Computed values

Task: estimate the DFT-PBEsol result for a (100) slab of WTiSi (Pnma, orthorhombic) (film 10.0 angstroms in thickness).
Answer: electronic DOS in a window of about ±0.2 eV centered on the Fermi energy 0.719 states/eV per atom

Task: estimate the DFT-PBEsol result for the (001) surface of SrNbO3 (Pnma) (5.7 Å film) (remark: doubtful).
Answer: electronic DOS in a window of about ±0.2 eV centered on the Fermi energy 0.427 states/eV per atom

Task: estimate the DFT-PBEsol result for a (112̄0) slab of CoIr₃ (R3̄m, rhombohedral) (film 8.0 angstroms in thickness).
Answer: electronic DOS in a window of about ±0.2 eV centered on the Fermi energy 1.352 states/eV per atom, spin polarization around the Fermi energy -10.75 % and largest single-site spin moment (m_max) 1.833 μ_B

Task: estimate the r2SCAN+D3(BJ) result for a (001) slab of RhTaSi (Pnma, orthorhombic) (film 10.9 angstroms in thickness).
Answer: electronic DOS in a window of about ±0.2 eV centered on the Fermi energy 0.578 states/eV per atom

Q: What does DFT-r2SCAN give for a (001) slab of CuNi (I4₁/amd, tetragonal) (film 5.2 angstroms in thickness)?
A: The electronic DOS in a window of about ±0.2 eV centered on the Fermi energy is 0.835 states/eV per atom, the spin polarization around the Fermi energy is -73.24 % and the largest single-site spin moment (m_max) is 0.793 μ_B.

Q: What does DFT (LDA) give for a (112̄0) slab of Ru (R3̄m, rhombohedral) (film 6.7 angstroms in thickness)?
A: The electronic DOS in a window of about ±0.2 eV centered on the Fermi energy is 1.302 states/eV per atom.

Task: estimate the DFT-r2SCAN result for a (100) slab of RhZrMg (P4/nmm, tetragonal) (film 13.0 angstroms in thickness).
Answer: electronic DOS in a window of about ±0.2 eV centered on the Fermi energy 0.604 states/eV per atom

Task: estimate the optB88-vdW result for a (100) slab of ZnPdIrCa₂ (Imm2, orthorhombic) (film 4.2 angstroms in thickness).
Answer: electronic DOS in a window of about ±0.2 eV centered on the Fermi energy 0.535 states/eV per atom

Task: estimate the HSE12s result for RuCo2Ni2Al5 (P4mm).
Answer: electronic DOS in a window of about ±0.2 eV centered on the Fermi energy 0.238 states/eV per atom, spin polarization around the Fermi energy 3.03 % and largest single-site spin moment (m_max) 1.611 μ_B

Q: What does DFT (LDA) give for a (110) film of Cr4Al (about 9 Å thick ({310} on the underlying cubic axes), with Mo for the outermost Cr)?
A: The electronic DOS in a window of about ±0.2 eV centered on the Fermi energy is 0.805 states/eV per atom.

Q: What does DFT-PBEsol give for a (100) slab of Ni₂Nb (Cmcm, orthorhombic) (film 7.8 angstroms in thickness)?
A: The electronic DOS in a window of about ±0.2 eV centered on the Fermi energy is 1.093 states/eV per atom.

Q: What does r2SCAN+D3(BJ) give for the (11-20) surface of TiTaW (P3m1) (6.8 Å film)?
A: The electronic DOS in a window of about ±0.2 eV centered on the Fermi energy is 1.195 states/eV per atom.

Q: What does DFT-HSE06 give for a (110) slab of InAgCa₂ (Fm3̄m, cubic) (film 5.3 angstroms in thickness) (remark: doubtful)?
A: The electronic DOS in a window of about ±0.2 eV centered on the Fermi energy is 0.333 states/eV per atom.

Q: What does DFT (LDA) give for a (100) slab of Sn₂Sc₂Mg (P4/mbm, tetragonal) (film 7.4 angstroms in thickness)?
A: The electronic DOS in a window of about ±0.2 eV centered on the Fermi energy is 0.698 states/eV per atom.

Task: estimate the DFT-HSE06 result for ZrAuGe2 (P4/nmm).
Answer: electronic DOS in a window of about ±0.2 eV centered on the Fermi energy 0.334 states/eV per atom

Task: estimate the DFT-PBEsol result for a (101̄0) slab of Pt₅Fe (P6̄2m, hexagonal) (film 16.5 angstroms in thickness).
Answer: electronic DOS in a window of about ±0.2 eV centered on the Fermi energy 1.237 states/eV per atom, spin polarization around the Fermi energy 1.20 % and largest single-site spin moment (m_max) 3.262 μ_B

Task: estimate the HISS result for a (100) slab of Pt₃CoFe₄ (I4/mmm, tetragonal) (film 7.5 angstroms in thickness) (remark: doubtful: the cells may be in different spin or electronic states, so their differences needn't come from the stated change).
Answer: electronic DOS in a window of about ±0.2 eV centered on the Fermi energy 0.208 states/eV per atom, spin polarization around the Fermi energy -12.94 % and largest single-site spin moment (m_max) 3.551 μ_B

Q: What does HSE06+D3(BJ) give for a sheet of WNb₂S₆ (C2/m, monoclinic) (1L) (remark: doubtful)?
A: The electronic DOS in a window of about ±0.2 eV centered on the Fermi energy is 0.216 states/eV per atom.

Task: estimate the DFT-HSE06 result for the (100) surface of Ni5Ga2Si (I4/mmm) (5.4 Å film).
Answer: electronic DOS in a window of about ±0.2 eV centered on the Fermi energy 0.434 states/eV per atom

Q: What does DFT-HSE06 give for SnGe (P63mc)?
A: The electronic DOS in a window of about ±0.2 eV centered on the Fermi energy is 0.010 states/eV per atom.

Q: What does r2SCAN+SOC give for a (010) slab of SnRh₅ (Cmmm, orthorhombic) (film 17.4 angstroms in thickness)?
A: The electronic DOS in a window of about ±0.2 eV centered on the Fermi energy is 1.182 states/eV per atom.

Q: What does DFT-r2SCAN give for a (110) slab of Cu₄NiPt₅ (P4/mmm, tetragonal) (film 5.8 angstroms in thickness) (remark: doubtful)?
A: The electronic DOS in a window of about ±0.2 eV centered on the Fermi energy is 0.864 states/eV per atom.

Task: estimate the DFT-r2SCAN result for a (110) film of NbMo (about 9 Å thick).
Answer: electronic DOS in a window of about ±0.2 eV centered on the Fermi energy 0.858 states/eV per atom

Task: estimate the DFT (LDA) result for GaIr₂CaSi (P4/nmm, tetragonal).
Answer: electronic DOS in a window of about ±0.2 eV centered on the Fermi energy 0.323 states/eV per atom

Task: estimate the DFT-PBEsol result for a (100) slab of Hf₄MgN₅ (I4/m, tetragonal) (film 10.6 angstroms in thickness).
Answer: electronic DOS in a window of about ±0.2 eV centered on the Fermi energy 0.327 states/eV per atom

Task: estimate the DFT-r2SCAN result for a (110) slab of Pd₃Ca₂ (Cmce, orthorhombic) (film 9.4 angstroms in thickness).
Answer: electronic DOS in a window of about ±0.2 eV centered on the Fermi energy 0.395 states/eV per atom

Q: What does HSE06+D3(BJ) give for a sheet of SnAsSe₃ (P6₃mc, hexagonal) (1L)?
A: The electronic DOS in a window of about ±0.2 eV centered on the Fermi energy is 0.365 states/eV per atom.

Task: estimate the DFT-r2SCAN result for a (101̄1) slab of Sn₄ZnCo₂ (R3̄m, rhombohedral) (film 7.2 angstroms in thickness).
Answer: electronic DOS in a window of about ±0.2 eV centered on the Fermi energy 0.670 states/eV per atom

Q: What does mTASK give for the (100) surface of PtGaSi (P4/nmm) (10.2 Å film) (remark: doubtful)?
A: The electronic DOS in a window of about ±0.2 eV centered on the Fermi energy is 0.357 states/eV per atom.

Task: estimate the DFT-PBEsol result for the (110) surface of Y8Zn2In (C2/m) (4.8 Å film).
Answer: electronic DOS in a window of about ±0.2 eV centered on the Fermi energy 1.460 states/eV per atom

Q: What does DFT-HSE06 give for a (110) slab of Zn₄La (Cmcm, orthorhombic) (film 15.9 angstroms in thickness)?
A: The electronic DOS in a window of about ±0.2 eV centered on the Fermi energy is 0.466 states/eV per atom.

Task: estimate the BEEF-vdW result for a (110) slab of ZnAgZr₄ (P4/mmm, tetragonal) (film 9.2 angstroms in thickness).
Answer: electronic DOS in a window of about ±0.2 eV centered on the Fermi energy 1.268 states/eV per atom